First-principles data

Within transition-state theory on r2SCAN+rVV10, the reaction HfI4 → HfI3* + I* at a full inhibitor layer of acetic acid (bound by AcOH → C2H3O2* + ½ H2; 7.6 per nm²), less one molecule per cell, on Ru (0001), bare (1.57 nm² periodic slab, gas held at 10 Pa) (remark: not checked against measurements; from a constrained structure, not a true saddle; the top may be a constrained point on the way into the layer; with estimated vibrations) is found to have a log10 of the pre-exponential factor for the reaction from the adsorbed state in s⁻¹ at 250 °C of 12.7.
The reaction AlHMe2 → AlHMe* + Me* (AlHMe2 = hydridodimethylaluminium) at a full inhibitor layer of aniline (bound by aniline → C6H6N* + ½ H2; 5.4 per nm²) on bare Cu(111) (1.48 nm² cell, gas at 10 Pa) was studied in transition-state theory on r2SCAN+rVV10 (remark: not checked against measurements; an inhibitor lifts off the surface, over an unknown barrier; from a constrained structure, not a true saddle; includes a rearrangement of the surface; other bonds change too; the inhibitors move aside, over an unknown barrier; the top may be a constrained point on the way into the layer; with estimated vibrations), where its log10 of the pre-exponential factor for the reaction from the adsorbed state in s⁻¹ at 250 °C equals 13.0 and its log10(k/s⁻¹) from the adsorbed state at 250 °C equals 5.0.
Within transition-state theory on r2SCAN+rVV10, the reaction O-H* + HfCp(OMe)3 → O-Hf(OMe)3* + CpH (HfCp(OMe)3 = (cyclopentadienyl)trimethoxohafnium) at a full inhibitor layer of aniline (bound by aniline + OH* → C6H6N* + H2O; 4.2 per nm²) on amorphous HfO2 with 6.7 OH per nm² (1.19 nm² cell, gas at 10 Pa) (remark: not checked against measurements; from a constrained structure, not a true saddle; one patch of a glass that a learned potential made; with estimated vibrations) is found to have a log10 of the pre-exponential factor for the reaction from the adsorbed state in s⁻¹ at 250 °C of 7.3 and a log10(k/s⁻¹) from the adsorbed state at 250 °C of -27.9.
Within transition-state theory on r2SCAN+rVV10, the reaction Mo(CO)6 → Mo(CO)5* + CO* at a full inhibitor layer of butyltrihydroxysilane (bound by Si(nBu)(OH)3 → SiC4H11O3* + ½ H2; 5.6 per nm²), less one molecule per cell, on clean (100) surface of TiN (1.78 nm² periodic slab, gas held at 10 Pa) (remark: not checked against measurements; a surface atom is drawn up, over an unknown barrier; from a constrained structure, not a true saddle; its electronic state is in doubt; with estimated vibrations) is found to have a log10 of the pre-exponential factor for the reaction from the adsorbed state in s⁻¹ at 250 °C of 10.6 and a log10(k/s⁻¹) from the adsorbed state at 250 °C of -45.8.
Within transition-state theory on r2SCAN+rVV10, the reaction [C5H14NSi]* + Ta(NtBu)(NMe2)3 → NMe2* + [C5H14NSi]Ta(NtBu)(NMe2)2* (Ta(NtBu)(NMe2)3 = (tert-butylimido)tris(dimethylamido)tantalum) at a full inhibitor layer of (dimethylamino)trimethylsilane (bound by SiMe3(NMe2) → SiC5H14N* + ½ H2; 2.0 per nm²) on Mo (110), bare (1.54 nm² periodic slab, gas held at 10 Pa) (remark: not checked against measurements; an unconfirmed saddle; with estimated vibrations) is found to have a log10 of the pre-exponential factor for the reaction from the adsorbed state in s⁻¹ at 250 °C of 9.7 and a log10(k/s⁻¹) from the adsorbed state at 250 °C of -10.0.
The reaction MoOCl4 → MoOCl3* + Cl* (opening one of the surface's Si-O bonds) on Cl-terminated α-cristobalite SiO2(101) (4.9 Cl/nm²) (1.63 nm² periodic slab, gas held at 10 Pa) was studied in transition-state theory on r2SCAN+rVV10 (remark: this method missed its lab check on sticking probabilities; a lower path may exist; with estimated vibrations), where its log10 of the pre-exponential factor for the reaction from the adsorbed state in s⁻¹ at 250 °C equals 11.4 and its log10(k/s⁻¹) from the adsorbed state at 250 °C equals -21.8.
The reaction [C4H9S]* + Mo(PhEt)2 → [C4H9S]Mo(PhEt)* + PhEt (Mo(PhEt)2 = bis(ethylbenzene)molybdenum) at a full inhibitor layer of butanethiol (bound by BuSH → C4H9S* + ½ H2; 6.1 per nm²), less one molecule per cell, on W (110), bare (1.48 nm² periodic slab, gas held at 10 Pa) was studied in transition-state theory on r2SCAN+rVV10 (remark: not checked against measurements; from a constrained structure, not a true saddle; the reference layer relaxed to a lower form; with estimated vibrations), where its log10 of the pre-exponential factor for the reaction from the adsorbed state in s⁻¹ at 250 °C equals 11.6 and its log10(k/s⁻¹) from the adsorbed state at 250 °C equals -37.8.